Within r2SCAN+rVV10, Li2Pb2NpO6 (space group P-3) is found to have a site-resolved magnetic moment (Np) of 1.03 μB and a site-resolved magnetic moment (O) of -0.04 μB. VMo3Se8 (space group P-6m2) was studied in r2SCAN+rVV10, where its site-resolved magnetic moment (V) equals 1.03 μB.